Simulation summary

optB88-vdW run on Mg2Pd2Sn (Immm, no. 71) (remark: doubtful: it includes the strain energy of another functional's geometry) finished: formation energy = -0.54 eV per atom
PBEsol run on Hf3TiBi2P2 (P3m1) finished: formation energy = -0.87 eV per atom
vdW-DF-cx run on MgRh5 (R32, no. 155) finished: formation energy = -0.10 eV per atom
WC run on ordered Mg0.5Zn0.5Te (P-31m, no. 162) (remark: doubtful: it includes the strain energy of another functional's geometry) finished: formation energy = -0.46 eV per atom
HSE06 run on In2GaAlP3Bi (Cm, no. 8) finished: formation energy = -0.27 eV per atom
HSE06 run on LaScNi2Al4 (Amm2, no. 38) (remark: doubtful: it includes the strain energy of another functional's geometry) finished: formation energy = -0.62 eV per atom
HSE06 run on YZrPd2Sb2 (P-3m1, no. 164) finished: formation energy = -1.07 eV per atom
SevenNet-l3i5 (machine-learned potential) run on BaSnF4 (P4/mmm, no. 123) finished: formation energy = -3.07 eV per atom